Calculated properties

grain-boundary diffusion of W along the (10-13)[1-210] symmetric tilt boundary of hcp Ru / RPBE (remark: the same calculation in r2SCAN missed its lab check) / ΔE_seg (reference: most stable solute site in bulk Ru, negative = segregation favored) -0.25 eV